Calculated properties

ordered Sn$_{0.25}$Si$_{0.25}$Ge$_{0.5}$ (I$\bar{4}$2d) (ε = +2% along [001], all other strain components zero) was studied in GFN1-xTB (tight binding) (remark: without LO-TO splitting), where its highest zone-center phonon equals 340 cm-1.
Within DFT-PBEsol, Pd$_6$Ge$_2$Si (P$\bar{6}$) is found to have a lattice constant a of 6.609 Å, a lattice constant c of 3.451 Å, a density of 10.33 g/cm³ and a mean distance to the nearest neighbour of 2.478 Å.
Within DFT-r2SCAN, LuNaS$_2$ (R$\bar{3}$m) is found to have a lowest optical phonon at the zone centre (negative if imaginary) of 122.6 cm⁻¹.
Within DFT-PBE, Te (Pmma) (remark: doubtful) is found to have a mean distance to the nearest neighbour of 3.115 Å.
Within DFT-PBEsol, CuIr$_2$FeTi$_4$ (R$\bar{3}$m) is found to have a density of states within about 0.2 eV of the Fermi level of 0.769 states/eV per atom, a spin polarisation near the Fermi level of 29.59 % and a largest spin moment on one atom of 0.846 μB.
Within DFT-PBEsol, rocksalt CsBr (Fm$\bar{3}$m) (under 3 GPa) is found to have a mean electronic relative permittivity of 2.934. In the lab, CsBr (Pm-3m) at ambient pressure shows an electronic permittivity of 2.83.
Within DFT (LDA), AlIn$_5$N$_3$Sb$_3$ (Pm) is found to have a density of states within about 0.4 eV of the Fermi level of 0.227 states/eV per atom.
Within PET-MAD-S 1.6 (machine-learned potential), Zn$_4$SnS$_5$ (I$\bar{4}$m2) is found to have a formation energy of -0.8 eV/atom.
4H-SiC (starting from P63mc structure 1) was studied in DFT (LDA), where its energy relative to the R3m structure equals -0.94 meV/atom.
tiemannite (HgSe) ((111)-plane biaxial strain: -2.4%) was studied in DFT-r2SCAN, where its lowest optical phonon at the zone centre (negative if imaginary) equals 120.7 cm⁻¹.
SrHfO3 (Pnma) (+1.2% biaxial strain in the (001) plane) was studied in DFT-PBEsol, where its volume equals 14 Å³/atom.
Within DFT (LDA), rocksalt SnSe is found to have a density of 6.403 g/cm³, a mean distance to the nearest neighbour of 2.948 Å, a lattice constant a of 5.897 Å and a mean distance from the Sn site to its 6 nearest neighbours of 2.948 Å. Measurements on it find a = 6.02 Å (cF8). Measurements on SnSe (orthorhombic distorted rock salt, Pnma) find a density of 6.18 g/cm³ (300 K).
Within PBEsol+D3(BJ), ordered Sn$_{0.5}$Si$_{0.5}$O$_2$ (Cmmm) ((001)-plane biaxial strain: +1%) is found to have an electron effective mass of 0.27 m_e.
AlGa$_2$NAs$_2$ (I$\bar{4}$m2) was studied in PBE+D4, where its lowest optical phonon at the zone centre (negative if imaginary) equals 73.68 cm⁻¹.
Within DFT-PBEsol, FeYO$_3$ (Pm$\bar{3}$m) is found to have a computed band gap of 0.0 eV. Experiment gives FeYO3 (Pnma) a band gap of 2.58 eV (indirect, n-type).
LiInAsCl (R3m) was studied in RPBE, where its electron effective mass equals 0.11 m_e.